Computed values

| compound | symmetry | case | method | remark | substitution energy [eV] |
|---|---|---|---|---|---|
| Rb₃KNa₂Bi₂ | P3m1 | point defect Te_Bi (site 1 of 2), substituted fraction x = 1/8 | DFT (LDA) | doubtful: it includes the strain energy of another functional's geometry | -0.92 |
| BaPd₆Ge₄ | P-6m2 | point defect Sn_Ge (9-fold site), substituted fraction x = 1/12 | optB88-vdW | doubtful: it includes the strain energy of another functional's geometry | 0.27 |